DFT results

DFT-HSE06 run on TiGa in Cmcm finished: cell volume per atom = 15.9 Å^3/atom
r²SCAN+rVV10 run on Si2Se3 in R-3m finished: lowest Γ-point phonon frequency excluding acoustic modes (imaginary reported as negative) = 68.24 cm⁻¹